First-principles data

compound	symmetry	case	method	remark	result
Sb2SSe2	C2/m	-	rVV10	-	mean electron effective mass 0.15 m_e
CuGa3P2S2	P-4m2	-	r2SCAN meta-GGA	-	computed smallest direct gap 1.067 eV
alpha-Zn2V2O7	C2/c	applied [010]–[100] shear of +0.75%	r2SCAN meta-GGA	-	mean distance to the nearest neighbour 1.741 Å; shortest distance from Zn to its first shell of neighbours 1.940 Å; longest distance from Zn to its first shell of neighbours 2.091 Å
Rb2CaZnF6	Fm-3m	-	r²SCAN+D3(BJ)	-	formation energy -3.31 eV/atom
Ba2F5	Ibam	-	PET-MAD-S 1.6 (machine-learned potential)	without LO-TO splitting	highest zone-center phonon frequency 293 cm-1
NbMo2Si6	C222	-	r²SCAN+rVV10	-	density of states within about 0.2 eV of the Fermi level 0.263 states/eV per atom
Au2Ca2BiSb	P-4m2	-	WC	-	density of states within about 0.4 eV of the Fermi level 0.117 states/eV per atom; energy of mixing from AuCaBi and AuCaSb in the F-43m structure 2.401 meV/atom
Sn7S5Se2	R-3m	-	r²SCAN+SOC	-	volume 25.2 Å³/atom